Computed values

| crystal | system | theory | remark | molecular adsorption energy (negative if bound) [eV] |
|---|---|---|---|---|
| amorphous SiO2 with 4.1 OH per 100 Å² of surface | MoCl5 adsorbed on a full inhibitor layer of tris(dimethylamino)(methyl)silane (bound by SiMe(NMe2)3 + H* → SiC5H15N2* + C2H7N; 1.4 per nm²), 1.45 nm² cell | HSE06-D3(BJ)//r2SCAN+rVV10 | not checked against measurements; its electronic state is in doubt; one patch of a glass that a learned potential made; the adsorbed precursor is ionized, so this holds only at about one per cell; the slab has a lower form | -0.73 |
| bare Ru(0001) slab | HfCl4 adsorbed on a full inhibitor layer of 3-hexyne (bound by hexyne → C6H9* + ½ H2; 3.2 per nm²), less one molecule per cell,, 1.57 nm² cell | rev-vdW-DF2//r2SCAN+rVV10 | not checked against measurements; it binds more strongly between the inhibitors | -0.36 |
| amorphous Si3N4 film surface with NH2 and NH site densities of 4.3 and 4.3 nm⁻², respectively | tricarbonyl(cycloheptatriene)molybdenum adsorbed on a full inhibitor layer of acetic acid (bound by AcOH + NH2* → C2H3O2* + NH3; 4.3 per nm²), less one molecule per cell,, 1.16 nm² cell | optB88-vdW//r2SCAN+rVV10 | not checked against measurements; one patch of a glass that a learned potential made; the slab has a lower form | -1.06 |
| amorphous HfO2 with 6.7 OH per 100 Å² of surface | tetrakis(dimethylamido)hafnium adsorbed on a full inhibitor layer of butanethiol (bound by BuSH + OH* → C4H9S* + H2O; 3.3 per nm²), 1.19 nm² cell | optB88-vdW//r2SCAN+rVV10 | not checked against measurements; one patch of a glass that a learned potential made | -1.14 |
| TiN(111) surface with a full O monolayer at bulk-continuation N sites, one in three O present as O-H | HfI4 adsorbed, 0.93 nm² cell | RPBE//r2SCAN+rVV10 | not checked against measurements | 0.40 |
| bare Co(0001) slab | MoO2Cl2 adsorbed on a full inhibitor layer of (dimethylamino)trimethylsilane (bound by SiMe3(NMe2) → SiC5H14N* + ½ H2; 2.0 per nm²), less one molecule per cell,, 1.47 nm² cell | optB88-vdW//r2SCAN+rVV10 | not checked against measurements | -2.57 |
| bare Mo(110) slab | tricarbonyl(cycloheptatriene)molybdenum adsorbed on a full inhibitor layer of butanal (bound by butanal → C4H7O* + ½ H2; 5.9 per nm²), 1.54 nm² cell | r2SCAN+rVV10 | not checked against measurements | -0.59 |
| Si(100)-(2×1):H with one H per dimer atom | HfCl4 adsorbed on a full inhibitor layer of butylphosphonic acid (bound by BuPO3H2 + H* → PC4H10O3* + H2; 5.1 per nm²), less one molecule per cell,, 1.18 nm² cell | r2SCAN+rVV10 | not checked against measurements | -1.07 |
| bare W(110) slab | MoCl5 adsorbed on a full inhibitor layer of iodoethane (bound by EtI → C2H4* + I* + ½ H2; 2.7 per nm²), 1.48 nm² cell | r2SCAN+rVV10 | not checked against measurements; it binds more strongly between the inhibitors; the adsorbed precursor is ionized, so this holds only at about one per cell | -1.76 |
| bare Cu(111) slab | (cyclopentadienyl)tris(dimethylamido)hafnium adsorbed on a full inhibitor layer of butylphosphonic acid (bound by BuPO3H2 → PC4H10O3* + ½ H2; 5.4 per nm²), 1.48 nm² cell | r2SCAN+rVV10 | not checked against measurements | -0.58 |
| amorphous Al2O3 with 7.2 OH per nm² | tricarbonyl(trimethylenemethane)ruthenium adsorbed on a full inhibitor layer of butylphosphonic acid (bound by BuPO3H2 + OH* → PC4H10O3* + H2O; 5.4 per nm²), less one molecule per cell,, 1.11 nm² cell | optB88-vdW//r2SCAN+rVV10 | not checked against measurements; one patch of a glass that a learned potential made; the reference layer relaxed to a lower form; the slab has a lower form | -0.81 |
| Cu2O(100) slab with 5.6 bridge-bonded OH per nm² (native Cu oxide model) | tricarbonyl(trimethylenemethane)ruthenium adsorbed on a full inhibitor layer of acetic acid (bound by AcOH + OH* → C2H3O2* + H2O; 5.6 per nm²), 1.43 nm² cell | r2SCAN+rVV10 | not checked against measurements | -0.47 |